DFT results

AlAsGaSb (space group R3m), under biaxial strain of +0.8% in the (0001) plane
functional: PBE+D4
energy relative to the unstrained structure: 1.292 meV atom⁻¹
average in-plane stress (σxx + σyy)/2 (tensile > 0): 0.980 GPa